Within ωB97M-V//ωB97X-D3(BJ), the gas-phase dissociation SiMe2(OEt)2⁺ → SiMe(OEt)2⁺ + CH3 (remark: not checked against measurements) is found to have a dissociation energy at 0 K of 0.62 eV.

An inhibitor layer of 1-hexyne (bound by BuCCH + OH* → C6H9* + H2O) on amorphous HfO2 surface bearing 6.7 OH groups per nm² (surface cell area 1.19 nm²) was studied in ωB97M-V//r2SCAN+rVV10 (remark: r2SCAN+rVV10 missed its lab check on layers' densities and losses; one patch of a glass that a learned potential made; the full layer is unfavourable at 200 °C and 100 Pa), where its saturation coverage (until sites run out or further molecules gain over 0.7 eV less than the first) equals 5.0 molecules per nm².